Calculated properties

| crystal | space group | theory | median optical transition energy [eV] |
|---|---|---|---|
| Ag2 Ba1 O2 | I41/amd | DFT-r2SCAN | 5.493 |